Calculated properties

## BeZnSeTe in P3m1
LDA results
energy of formation: -0.5 eV/atom

## SrCa₂LaNi intermetallic in P4/mmm, -2.25% biaxial strain in the (100) plane, other dimensions held
HSE06 results
calculated band gap: 0.0 eV

## BiSbAlS₄Cl in Cm
SevenNet-l3i5+D3(BJ) (machine-learned potential) results
energy of formation: -0.8 eV/atom

## Ag2NiCu in P4/mmm
HSE06 results
density of states within about 0.2 eV of the Fermi level: 0.343 states/eV per atom
mean Fermi velocity: 8.094 10⁵ m/s

## sinoite (disilicon dinitride oxide), +3% biaxial strain in the (001) plane
r²SCAN results
longest distance from Si to its first shell of neighbours: 1.755 Å
strain normal to the (001) plane: -1.037 %

## magnesium yttrium carbide (MgY₃C) in Pm3̄m, +3% uniaxial strain along [110]
PBEsol results
density of states within about 0.2 eV of the Fermi level: 1.330 states/eV per atom
energy relative to the unstrained cell: 5.299 meV/atom
uniaxial stress, positive in tension: 2.639 GPa

## iron palladium carbide (Fe₃PdC) in Pm3̄m
r²SCAN results
energy of formation: 0.1 eV/atom

## InGa2Al3Sb6 in Pmm2
PBEsol results
volume: 30 Å³/atom